At the transition-state theory on rev-vdW-DF2//r2SCAN+rVV10 level, the reaction GeH3SiH3(g) + H* → GeH3* + SiH4(g) (exchange with a surface group; the molecule's Ge atom gives one of its own H atoms to the leaving group, and takes the surface's) at a surface Ge atom on H-covered Ge(111) (1.25 nm² cell) (remark: not checked against measurements) shows a log10 of the rate in s⁻¹ per unoccupied site for gas-phase reactant at 1 Torr crossing the barrier at 300 °C of -7.3, a log10 of the rate in s⁻¹ per unoccupied site for gas-phase reactant at 1 Torr crossing the barrier at 400 °C of -5.7, a log10 of the rate in s⁻¹ per unoccupied site for gas-phase reactant at 1 Torr crossing the barrier at 500 °C of -4.5, a lg(k/s⁻¹), adsorbed state → TS, at 300 °C of 1.6 and a lg(k/s⁻¹), adsorbed state → TS, at 400 °C of 3.4. At the transition-state theory on ωB97M-V//r2SCAN+rVV10 level, the ligand transfer F* + CH3COOH → CH3COO* + HF, which hands CH3COO to a top Si atom (originally bonded to 3 O and 1 F) on low-cristobalite SiO2(101) with 4.9 F per nm² (1.63 nm² cell) (remark: r2SCAN+rVV10 missed its lab check on barriers) shows a base-10 logarithm of the forward rate per unoccupied site in s⁻¹, from the gas at 1 Torr, 150 °C of -5.8, a base-10 logarithm of the forward rate per unoccupied site in s⁻¹, from the gas at 1 Torr, 250 °C of -4.7, a base-10 logarithm of the forward rate per unoccupied site in s⁻¹, from the gas at 1 Torr, 350 °C of -3.9, a log10 of the rate coefficient in s⁻¹ for crossing the activation barrier from the adsorbed state, 150 °C of 0.0, a log10 of the rate coefficient in s⁻¹ for crossing the activation barrier from the adsorbed state, 250 °C of 2.2 and a log10 of the rate coefficient in s⁻¹ for crossing the activation barrier from the adsorbed state, 350 °C of 3.7. At the transition-state theory on HSE06-D3(BJ)//r2SCAN+rVV10 with a CCSD(T) cluster correction level, the etch step (*Si)2(*SiH)SiH + CF3(g) → (*Si)2(*SiH)Si• + CHF3(g) (CF3• taking H) on silicon (100) surface in the 2×1 reconstruction with one hydrogen atom at each end of every dimer (1.18 nm² cell) (remark: this method missed its lab check on barriers; semilocal DFT tends to lower or remove radicals' barriers) shows a log10 of the forward rate per vacant site (s⁻¹) from the gas at a reactant partial pressure of 1 Torr and 25 °C of 2.0, a log10 of the forward rate per vacant site (s⁻¹) from the gas at a reactant partial pressure of 1 Torr and 250 °C of 2.3, a log10 of the forward rate per vacant site (s⁻¹) from the gas at a reactant partial pressure of 1 Torr and 600 °C of 2.7 and a log₁₀[k(25 °C)/s⁻¹] for reaction from the adsorbed complex of 10.5.